First-principles data

Within hybrid DFT (HSE06), the (C$_\text{Si}$–O$_\text{i}$) defect complex in alpha-quartz silicon dioxide [P3$_{2}$21] (charge -1, spin 1/2, about C1 symmetry, nucleus: O with 1 C at 1.32 Å and 1 Si at 1.84 Å, part of the defect, 2.17 Å from the atom with the most spin) (remark: this charge is never the stable one) is found to have a ¹⁷O principal hyperfine coupling constant (smallest in magnitude) of -4.21 MHz, a ¹⁷O principal hyperfine coupling constant (middle by magnitude) of -4.59 MHz, an oxygen-17 hyperfine interaction tensor eigenvalue farthest from zero of -89.3 MHz and a core-polarization contribution to the ¹⁷O isotropic hyperfine coupling constant of 23.1 MHz.